DFT results

Q: What does PBEsol+DMFT give for CrCoCuSn [P4/nmm, #129]?
A: The largest persistent d-electron local moment in the paramagnet is 3.564 μ_B and the maximum instantaneous local moment of a d shell is 3.792 μ_B.

Q: What does PBEsol+DMFT give for W2CrSe4Te2 [P3m1, #156]?
A: The largest persistent d-electron local moment in the paramagnet is 0.197 μ_B and the maximum instantaneous local moment of a d shell is 2.132 μ_B.

Task: estimate the PBEsol+DMFT result for TiNb2TaC4 [P2/m, #10] (+3.6% shear deformation between [100] and [010]).
Answer: largest persistent d-electron local moment in the paramagnet 0.089 μ_B, maximum instantaneous local moment of a d shell 1.653 μ_B and quasiparticle mass renormalisation 1.051

Task: estimate the PBEsol+DMFT result for La4CoBi2 [Cmmm, #65].
Answer: largest persistent d-electron local moment in the paramagnet 0.047 μ_B, maximum instantaneous local moment of a d shell 1.388 μ_B and quasiparticle mass renormalisation 1.034

Q: What does PBEsol+DMFT give for Pd2AuTe6 [P-31m, #162]?
A: The largest persistent d-electron local moment in the paramagnet is 0.044 μ_B, the maximum instantaneous local moment of a d shell is 0.811 μ_B and the quasiparticle mass renormalisation is 1.016.

Q: What does PBEsol+DMFT give for NiAs-type TiTe?
A: The largest persistent d-electron local moment in the paramagnet is 0.385 μ_B, the maximum instantaneous local moment of a d shell is 1.768 μ_B and the quasiparticle mass renormalisation is 1.456.

Q: What does PBEsol+DMFT give for Pb2FeMoO6 [Fm-3m] (on the lattice of Ba2FeMoO6)?
A: The largest persistent d-electron local moment in the paramagnet is 4.748 μ_B and the maximum instantaneous local moment of a d shell is 4.773 μ_B.

Task: estimate the PBEsol+DMFT result for NiTe2 [Cmcm].
Answer: largest persistent d-electron local moment in the paramagnet 0.104 μ_B, maximum instantaneous local moment of a d shell 1.011 μ_B and quasiparticle mass renormalisation 1.195